Computed values

Crystal & Symmetry & Functional & Calculated band gap [eV] \\
\hline
C₃H₆N₈O₆ & P-1 & DD-r²SCANH & 4.92 \\